Computed values

V_C near the SiO2/4H-SiC(11-20) interface, at a depth of 0.7 Å in the 4H-SiC from interface 1, site bound to 4 Si | HISS (remark: one site in one model; the defect moves or rebonds away from this site; includes a wider rearrangement of the stack; not converged with the cell's size; the same calculation in HSE06 missed its lab check) | effective correlation energy U_eff at charge state +1 0.50 eV